First-principles data

formula; space group; theory; result
ordered Cs0.5K0.5AuTe; P-3m1, trigonal; r2SCAN+rVV10; "real dielectric function ε1(633 nm) 6.3; imaginary part of the relative permittivity at 633 nm 3.5"
Ca2ZrTiAs4; P2/m; r2SCAN; "reflectance at 450 nm 36 %; reflectance at 550 nm 33 %; reflectance at 633 nm 39 %; reflectance at 650 nm 41 %"
CoU2F10·8H2O; P21/c; HSE06; "maximum absolute local magnetic moment on Co (atomic-sphere integration) 2.66 Bohr magnetons; maximum absolute local magnetic moment on U (atomic-sphere integration) 1.68 Bohr magnetons"
SnGe2Se3; P3m1, trigonal; r2SCAN+rVV10 shifted to the HSE06 gap; "ordinary-ray index of refraction at a wavelength of 589 nm 5.85; nc(589 nm) 5.46"
TlHgF6; P-1, triclinic; r2SCAN+rVV10; "density-of-states mass of conduction electrons 12 m_e; effective density of states in the conduction band at 300 K 1.1e+21 cm⁻³; energy offset of the next same-spin conduction band 2.03 eV; hole effective mass 7.4 m_e; DOS effective mass m*_DOS (holes) 11 m_e; effective DOS Nv (T = 300 K) 8.9e+20 cm⁻³"
CsK4AuBi2; P63/mmc, hexagonal; r2SCAN+rVV10; "Bi quadrupolar coupling constant CQ (absolute value) 374 MHz; max. NQR freq. (Bi) 62.3 MHz"
GdScGeH; I4/mmm, tetragonal; r2SCAN; density of states at the Fermi energy 0.31 per eV per atom
ThH2Cl2; R-3m, rhombohedral; r2SCAN+rVV10 shifted to the HSE06 gap; "ordinary-ray index of refraction at a wavelength of 589 nm 2.19; nc(589 nm) 2.02"